{"compound": "kagome Fe₃Sn₂", "space_group": "R-3m", "method": "RPBE", "formation energy [eV per atom]": 0.0}